Calculated properties

We ran r2SCAN+SOC on BaGa4Al3 (P4/mmm) and found that its DOS near EF (about ±0.2 eV) is 0.260 states/eV per atom.

We ran AM05 on Sr2TiNbO6 (I4/m) (uniaxial [110] strain of +3%, laterally clamped) and found that its DOS near EF (about ±0.2 eV) is 0.217 states/eV per atom.

When LiMgLaPd2 (I-4m2) (under uniaxial strain of +1.6% in the [100] direction) is calculated with DFT-HSE06, the DOS near EF (about ±0.2 eV) is 0.447 states/eV per atom.

We ran DFT (LDA) on InGa3N3As (Cm) and found that its DOS near EF (about ±0.2 eV) is 0.060 states/eV per atom.

We ran DFT-PBEsol on HfAlC2 (P4/mmm) (under uniaxial strain of +1.2% in the [001] direction) and found that its DOS near EF (about ±0.2 eV) is 0.595 states/eV per atom, its mean magnitude of the group velocity on the Fermi surface is 4.423 10⁵ m/s, its strain energy per atom is 1.334 meV per atom and its uniaxial stress (+ tensile, − compressive) is 3.514 GPa.

We ran rSCAN on VCu (Pm-3m) and found that its DOS near EF (about ±0.2 eV) is 0.790 states/eV per atom and its mean magnitude of the group velocity on the Fermi surface is 2.235 10⁵ m/s.

We ran DFT (LDA) on AgLaCoAl2 (P4/mmm) (at the lattice parameters of MgLaCoAl2) and found that its DOS near EF (about ±0.2 eV) is 0.660 states/eV per atom and its largest atomic spin magnetic moment is 0.000 Bohr magnetons.

We ran optB86b-vdW on ruthenium oxide (P42/mnm) (under uniaxial strain of +1% in the [100] direction) and found that its DOS near EF (about ±0.2 eV) is 0.592 states/eV per atom.

We ran HSEsol on HgPdAu6 (I4/mmm) (remark: doubtful) and found that its DOS near EF (about ±0.2 eV) is 0.272 states/eV per atom.

When TaMoS3Te (P3m1) is calculated with r2SCAN+SOC (remark: doubtful: a missing or small moment may come from starting with too little spin, or none), the DOS near EF (about ±0.2 eV) is 0.575 states/eV per atom and the largest atomic spin magnetic moment is 0.014 Bohr magnetons.

We ran r2SCAN+rVV10 on Mo2TiS5Se (Cm) (at the lattice parameters of Hf2TiS5Se) and found that its DOS near EF (about ±0.2 eV) is 0.343 states/eV per atom.

We ran TASK on PbSn (R-3m) and found that its DOS near EF (about ±0.2 eV) is 0.129 states/eV per atom.